Within r²SCAN, an In atom (bonded to 5 O; 2.69 Å from the defect) at interstitial H (charge +1; as a hydroxyl; nearest metals In at 2.5 Å, In at 2.7 Å, In at 2.7 Å, Ga at 2.7 Å and Ga at 2.8 Å) in am-InGaZnO₄ (remark: such values missed their lab check, which had only other elements; a learned potential made the glass) is found to have a ¹¹⁵In C_Q of 163 MHz and an electric-field-gradient (EFG) asymmetry η of 0.47.